- reaction Ti(N(CH3)2)2* → Ti(N(CH3)2)* + N(CH3)2* on N/Ti-terminated TiN(100): rev-vdW-DF2 Ti-N distance in the transition state (breaking bond) 3.35 Å, magnitude of the transition state's imaginary frequency (rigid slab) 67 cm-1, net Bader charge on the adsorbate in the transition state -0.25 e, zero-point correction to the forward barrier -0.07 eV